Computed values

| crystal | symmetry | theory | index of refraction at 589 nm for light polarized perpendicular to the c-axis | n (E ∥ c, λ = 589 nm) |
|---|---|---|---|---|
| LiReO2F4 | P-42_1m, no. 113 | r²SCAN+rVV10 shifted to the HSE06 gap | 1.85 | 1.83 |